Computed values

crystal, space group, functional, result
TiMo2Ga2, #127, r2SCAN, "electrons per atom (filled shells, Ga 4p) 2.3; band centre from the Fermi level (filled shells, Ga 4p) -3.45 eV"
Ba2OTe, #63, r2SCAN+rVV10, "electrons per atom (filled shells, Ba 5p) 5.9; band centre from the valence band top (filled shells, Ba 5p) -12.06 eV; electrons per atom (filled shells, O 2p) 5.4; band centre from the valence band top (filled shells, O 2p) -1.37 eV; electrons per atom (filled shells, Te 5s) 1.9; band centre from the valence band top (filled shells, Te 5s) -9.49 eV"
LaInSn2, P4/mmm, r2SCAN, "electrons per atom (filled shells, In 5p) 1.7; band centre from the Fermi level (filled shells, In 5p) -2.95 eV; electrons per atom (filled shells, Sn 5s) 1.5; band centre from the Fermi level (filled shells, Sn 5s) -6.98 eV; electrons per atom (filled shells, Sn 5p) 2.4; band centre from the Fermi level (filled shells, Sn 5p) -2.54 eV"
TlBa3I2, #71, r2SCAN+rVV10, "electrons per atom (filled shells, Tl 6s) 1.7; band centre from the Fermi level (filled shells, Tl 6s) -6.09 eV; electrons per atom (filled shells, Tl 6p) 3.5; band centre from the Fermi level (filled shells, Tl 6p) -0.49 eV; electrons per atom (filled shells, Ba 5p) 6.0; band centre from the Fermi level (filled shells, Ba 5p) -14.58 eV"
Ba2Pd4InSb3, #115, r2SCAN, "electrons per atom (filled shells, Ba 5p) 6.0; band centre from the Fermi level (filled shells, Ba 5p) -13.46 eV; electrons per atom (filled shells, Pd 4d) 9.4; band centre from the Fermi level (filled shells, Pd 4d) -3.09 eV; electrons per atom (filled shells, In 5s) 1.4; band centre from the Fermi level (filled shells, In 5s) -5.46 eV"
C4H8CuO6, #2, r2SCAN+rVV10, "electrons per atom (filled shells, Cu 3d) 9.2; band centre from the valence band top (filled shells, Cu 3d) -1.98 eV; electrons per atom (filled shells, H 1s) 0.5; band centre from the valence band top (filled shells, H 1s) -5.83 eV; electrons per atom (filled shells, C 2p) 2.3; band centre from the valence band top (filled shells, C 2p) -5.30 eV"
Sr2MgWO6, #225, r2SCAN, "electrons per atom (filled shells, W 5d) 3.1; band centre from the valence band top (filled shells, W 5d) -4.34 eV; electrons per atom (filled shells, O 2p) 5.1; band centre from the valence band top (filled shells, O 2p) -2.22 eV"
Zr2TaRh3, Immm, r2SCAN, "electrons per atom (filled shells, Zr 4d) 2.9; band centre from the Fermi level (filled shells, Zr 4d) -2.60 eV; electrons per atom (filled shells, Ta 5d) 3.8; band centre from the Fermi level (filled shells, Ta 5d) -3.52 eV; electrons per atom (filled shells, Rh 4d) 8.2; band centre from the Fermi level (filled shells, Rh 4d) -3.37 eV"
C9H6INO, P21/c, r2SCAN+rVV10, "electrons per atom (filled shells, C 2p) 2.8; band centre from the valence band top (filled shells, C 2p) -5.33 eV; electrons per atom (filled shells, H 1s) 0.7; band centre from the valence band top (filled shells, H 1s) -6.36 eV; electrons per atom (filled shells, O 2p) 4.5; band centre from the valence band top (filled shells, O 2p) -2.90 eV"
NaMgNiAtO6, #149, r2SCAN+U, "electrons per atom (filled shells, Ni 3d) 8.2; band centre from the valence band top (filled shells, Ni 3d) -2.38 eV; electrons per atom (filled shells, At 6p) 1.6; band centre from the valence band top (filled shells, At 6p) -5.72 eV; electrons per atom (filled shells, O 2p) 5.0; band centre from the valence band top (filled shells, O 2p) -2.37 eV"
Na3Sb3O6(AsO4)2, #14, r2SCAN, "electrons per atom (filled shells, As 4p) 1.2; band centre from the valence band top (filled shells, As 4p) -4.72 eV; electrons per atom (filled shells, O 2p) 5.0; band centre from the valence band top (filled shells, O 2p) -2.25 eV"
Hf2TiPt9, #123, r2SCAN, "electrons per atom (filled shells, Hf 5d) 2.9; band centre from the Fermi level (filled shells, Hf 5d) -4.59 eV; electrons per atom (filled shells, Ti 3d) 2.7; band centre from the Fermi level (filled shells, Ti 3d) -3.66 eV; electrons per atom (filled shells, Pt 5d) 8.9; band centre from the Fermi level (filled shells, Pt 5d) -4.30 eV"
Sr2Pt3AgGa4, #115, r2SCAN, "electrons per atom (filled shells, Pt 5d) 9.1; band centre from the Fermi level (filled shells, Pt 5d) -3.43 eV; electrons per atom (filled shells, Ag 4d) 9.7; band centre from the Fermi level (filled shells, Ag 4d) -5.52 eV; electrons per atom (filled shells, Ga 4s) 1.4; band centre from the Fermi level (filled shells, Ga 4s) -6.58 eV"
InRhF6, #12, r2SCAN+rVV10, "electrons per atom (filled shells, F 2p) 5.5; band centre from the valence band top (filled shells, F 2p) -4.32 eV"
NbNi2Ru, #123, r2SCAN, "electrons per atom (filled shells, Nb 4d) 4.2; band centre from the Fermi level (filled shells, Nb 4d) -3.33 eV; electrons per atom (filled shells, Ni 3d) 8.8; band centre from the Fermi level (filled shells, Ni 3d) -2.18 eV; electrons per atom (filled shells, Ru 4d) 7.4; band centre from the Fermi level (filled shells, Ru 4d) -2.83 eV"
NH4Mg(HSO4)(SO4)·2H2O, #2, r2SCAN+rVV10, "electrons per atom (filled shells, O 2p) 5.0; band centre from the valence band top (filled shells, O 2p) -2.99 eV"
Ti3Au4In, P4/mmm, r2SCAN, "electrons per atom (filled shells, In 5p) 2.7; band centre from the Fermi level (filled shells, In 5p) -3.62 eV"
C32H28N10O4S2, P-1, r2SCAN+rVV10, "electrons per atom (filled shells, C 2p) 2.7; band centre from the valence band top (filled shells, C 2p) -5.18 eV; electrons per atom (filled shells, H 1s) 0.6; band centre from the valence band top (filled shells, H 1s) -6.46 eV; electrons per atom (filled shells, O 2p) 4.8; band centre from the valence band top (filled shells, O 2p) -3.89 eV"
Ba3BiPd2O9, #15, r2SCAN, "electrons per atom (filled shells, Ba 5p) 5.9; band centre from the Fermi level (filled shells, Ba 5p) -11.47 eV; electrons per atom (filled shells, Bi 6s) 1.2; band centre from the Fermi level (filled shells, Bi 6s) -9.11 eV; electrons per atom (filled shells, Bi 6p) 1.1; band centre from the Fermi level (filled shells, Bi 6p) -5.18 eV"
Zr4V3WFe4, #38, r2SCAN, "electrons per atom (filled shells, Fe 3d) 6.7; band centre from the Fermi level (filled shells, Fe 3d) -2.62 eV"
VOBr, Pmmn, r2SCAN+U+rVV10, "electrons per atom (filled shells, V 3d) 3.2; band centre from the valence band top (filled shells, V 3d) -2.17 eV; electrons per atom (filled shells, O 2p) 5.0; band centre from the valence band top (filled shells, O 2p) -4.42 eV; electrons per atom (filled shells, Br 4p) 5.4; band centre from the valence band top (filled shells, Br 4p) -2.68 eV"
La3Ir3Si2, #62, r2SCAN, "electrons per atom (filled shells, La 5d) 2.1; band centre from the Fermi level (filled shells, La 5d) -2.62 eV; electrons per atom (filled shells, La 4f) 0.2; band centre from the Fermi level (filled shells, La 4f) -2.02 eV; electrons per atom (filled shells, Ir 5d) 8.0; band centre from the Fermi level (filled shells, Ir 5d) -2.76 eV"
C32H36FeN4, P-1, r2SCAN+rVV10, "electrons per atom (filled shells, N 2p) 3.6; band centre from the valence band top (filled shells, N 2p) -5.46 eV; electrons per atom (filled shells, H 1s) 0.7; band centre from the valence band top (filled shells, H 1s) -6.33 eV; electrons per atom (filled shells, Fe 3d) 6.4; band centre from the valence band top (filled shells, Fe 3d) -1.65 eV"
Y2Ni4Sn3, #64, r2SCAN, "electrons per atom (filled shells, Y 4d) 2.2; band centre from the Fermi level (filled shells, Y 4d) -2.59 eV; electrons per atom (filled shells, Ni 3d) 8.9; band centre from the Fermi level (filled shells, Ni 3d) -1.91 eV; electrons per atom (filled shells, Sn 5s) 1.4; band centre from the Fermi level (filled shells, Sn 5s) -8.19 eV"